## Ga7Sb5As2 in R3m, P = 4 GPa
GGA-PBEsol results
lowest optical phonon frequency at Γ (imaginary shown as negative): 26.57 cm⁻¹

## Al2PtNb in P4/mmm, -1.5% [001] uniaxial strain
SevenNet-l3i5 (machine-learned potential) results
lowest optical phonon frequency at Γ (imaginary shown as negative): 98.45 cm⁻¹